Simulation summary

compound & symmetry & system & method & remark & PL peak position for radiative electron capture by the 0 charge state [eV] \\
\hline
LiNbO3-type LiTaO3 & - & platinum atom occupying a tantalum lattice site (Pt_Ta) & r2SCAN with HSE06 band edges & such peaks were too low in GaN & 2.91 \\
ordered Hf0.5Zr0.5O2 & P-1 & rhodium atom occupying a zirconium lattice site (Rh_Zr), ordered alloy & r2SCAN with HSE06 band edges & such peaks were too low in GaN & 2.64 \\